Crystal  Symmetry  Case  Method  Result
C15 Os₂Np(1 1 1) slab  -  3 Os termination above Np and, on the other side, Np termination above Os  r2SCAN meta-GGA  mean E_surf 2.52 J/m^2; half the trace of the mean surface stress tensor (tensile positive) 3.5 N/m
Sc2ZrN  Immm  (011) surface, ending in Sc over N  r2SCAN meta-GGA  work function Φ 3.1 eV